* interstitial H atom in a stack of amorphous HfO₂ and amorphous SiO₂ contacted on both sides by TiN(001) electrodes, with 1.7 additional O atoms per square nanometre, 8.5 Å from the electrode's outer plane at interface 1 (with the amorphous HfO2) and 3.7 Å from the boundary between the oxides, in the amorphous HfO2, 8.6×10¹³ per cm²: LAK (remark: one site in one model; the charge is unsure) charge state at the electrode's Fermi level -1 e
* Cl on O's site in a stack of monoclinic HfO₂(010) between Mo(110) electrodes, within the monoclinic HfO₂ layer, d = 9.9 Å from the electrode's outermost plane, interface 1, 3 Hf neighbours, 9.4×10¹³ cm^-2: LAK (remark: one site in one model) charge state at the electrode's Fermi level 1 e, number of Bader electrons that the electrode gains from the defect 0.24, Bader charge of the Cl atom -0.71 e